Computed values

* Ta$_{5}$N$_{6}$ [P6$_{3}$/mcm], C bound to the Ta vacancy, the lowest of the inequivalent Ta sites, C next to 1 N, host N/Ta displaced off the lattice sites: r2SCAN (remark: the real crystal is probably full of vacancies, unlike this ideal one) vibrational energy ħω of C in the fixed host (lowest of three modes) 67 meV, vibrational energy ħω of C in the fixed host (middle of three modes) 89 meV, vibrational energy ħω of C in the fixed host (highest of three modes) 124 meV